{"compound": "AgCu₂Sc₂", "space_group": "P4/mbm, #127", "method": "r2SCAN", "resistivity–mean free path product along the worst axis [×10⁻¹⁶ Ω m²]": 16.4}
{"compound": "CoFeP", "space_group": "Pnma, #62", "method": "r2SCAN", "resistivity–mean free path product along the worst axis [×10⁻¹⁶ Ω m²]": 47.1, "current spin polarisation P [%]": 50}
{"compound": "Ni₃Si₄Zr₂", "space_group": "Cmce, #64", "method": "r2SCAN", "resistivity–mean free path product along the worst axis [×10⁻¹⁶ Ω m²]": 37.2}
{"compound": "Cu₅Ga₄Mg₂", "space_group": "Fmmm, #69", "method": "r2SCAN", "resistivity–mean free path product along the worst axis [×10⁻¹⁶ Ω m²]": 21.2}
{"compound": "GaGeMn₂Ru₄", "space_group": "R-3m, #166", "method": "r2SCAN", "resistivity–mean free path product along the worst axis [×10⁻¹⁶ Ω m²]": 29.1}
{"compound": "ThTl", "space_group": "Pbcm, #57", "method": "r2SCAN", "resistivity–mean free path product along the worst axis [×10⁻¹⁶ Ω m²]": 72.6}
{"compound": "Co₄Ga₅Mg", "space_group": "P4/mmm, #123", "method": "r2SCAN", "resistivity–mean free path product along the worst axis [×10⁻¹⁶ Ω m²]": 75.4}
{"compound": "AlPSr", "space_group": "Pnma, #62", "method": "r2SCAN", "resistivity–mean free path product along the worst axis [×10⁻¹⁶ Ω m²]": 406}
{"compound": "Ba3Pt2Au4", "space_group": "C2/m", "method": "r2SCAN", "resistivity–mean free path product along the worst axis [×10⁻¹⁶ Ω m²]": 68.3}
{"compound": "PtRhZn", "space_group": "Pm, #6", "method": "r2SCAN", "resistivity–mean free path product along the worst axis [×10⁻¹⁶ Ω m²]": 11.8}
{"compound": "Mg₄Pd₅Y", "space_group": "P4/mmm, #123", "method": "r2SCAN", "resistivity–mean free path product along the worst axis [×10⁻¹⁶ Ω m²]": 12.3}
{"compound": "YNiCuGa2", "space_group": "I-4m2", "method": "r2SCAN", "resistivity–mean free path product along the worst axis [×10⁻¹⁶ Ω m²]": 9.80}
{"compound": "PSc₃Se₂", "space_group": "C2/m, #12", "method": "r2SCAN", "resistivity–mean free path product along the worst axis [×10⁻¹⁶ Ω m²]": 24.1}
{"compound": "Ta4GaGe", "space_group": "P4/mcc", "method": "r2SCAN", "resistivity–mean free path product along the worst axis [×10⁻¹⁶ Ω m²]": 36.4}
{"compound": "GaPdScY", "space_group": "Amm2, #38", "method": "r2SCAN", "resistivity–mean free path product along the worst axis [×10⁻¹⁶ Ω m²]": 40.1}
{"compound": "Ta2FeRh9", "space_group": "P4/mmm", "method": "r2SCAN", "resistivity–mean free path product along the worst axis [×10⁻¹⁶ Ω m²]": 13.7, "current spin polarisation P [%]": -4}